We ran r²SCAN+U on Y<sub>2</sub>CrSbO<sub>7</sub> in No. 74 (at 600 K) and found that its lattice thermal conductivity (a) is 2.0 W/(m K), its lattice thermal conductivity (b) is 2.5 W/(m K) and its lattice thermal conductivity (c) is 2.0 W/(m K).